In the lab, SiO2 (amorphous, fused quartz) shows a density of 2200 kg/m³ (298 K). In the lab, SiO2 (amorphous, fused silica) shows a Young's modulus of 72.4 GPa (298 K) and a bulk modulus of 38 GPa. In the lab, SiO2 (amorphous, vitreous) shows a shear modulus of 31 GPa (298 K) and a Poisson's ratio of 0.17 (298 K). CHA-type silica was studied in DFT (r2SCAN), where its shear modulus equals 16.1 GPa, its Young's modulus equals 44.7 GPa, its Poisson ratio equals 0.39, its density equals 1.51 g/cm³, its hydrostatic bulk modulus equals 64.5 GPa and its universal anisotropy index equals 1.7.

Within r2SCAN+rVV10, C$_{16}$H$_{20}$MnN$_{8}$O$_{6}$ [P$\bar{1}$] is found to have a shear modulus of 8.3 GPa, a Young's modulus of 22.1 GPa, a Poisson ratio of 0.34, a density of 1.70 g/cm³, a hydrostatic bulk modulus of 16.1 GPa and a universal anisotropy index of 11.

Within DFT (r2SCAN), Y$_{2}$Mg$_{3}$Co$_{2}$ [Cmmm] is found to have a shear modulus of 28.9 GPa, a Young's modulus of 72.9 GPa, a Poisson ratio of 0.26, a density of 3.93 g/cm³, a hydrostatic bulk modulus of 51.3 GPa and a universal anisotropy index of 0.28.

ordered WTe$_{1.5}$Se$_{0.5}$ [P$\bar{6}$m2] was studied in r2SCAN+rVV10, where its shear modulus equals 34.1 GPa, its Young's modulus equals 81.0 GPa, its Poisson ratio equals 0.19, its density equals 9.44 g/cm³, its hydrostatic bulk modulus equals 35.5 GPa and its universal anisotropy index equals 2.6.